First-principles data

With r2SCAN+D4, we obtain for GeAsSe (C2/m) a density of 4.70 g/cm³. Experimentally, GeAsSe (Pnna) has a density of 5.03 g/cm³ (X-ray density, X-ray diffraction).

With r2SCAN+rVV10, we obtain for InLuNa$_2$O$_4$ (R$\bar{3}$m, #166) a density of 6.61 g/cm³ and a cohesive energy of 5.13 eV/atom.

Calculations on RhRb$_3$F$_6$ (Fm$\bar{3}$m, #225) with r2SCAN+rVV10 yield a density of 4.23 g/cm³, an energy above competing phases of 18 meV/atom and a cohesive energy of 3.98 eV/atom.

Calculations on CuCaP (P6$_3$/mmc, #194) with r2SCAN+rVV10 yield a density of 4.12 g/cm³, an energy above competing phases of -126 meV/atom and a cohesive energy of 4.31 eV/atom.